Calculated properties

We ran r2SCAN meta-GGA on CaZrN2 (P4/mmm) (ordering with P2/m symmetry, 67% of pairs unlike) and found that its volume is 13.0 Å³ per atom.
We ran HISS on NaCP (Cm) (at 0.5 gigapascals) and found that its effective mass of electrons is 0.55 m0.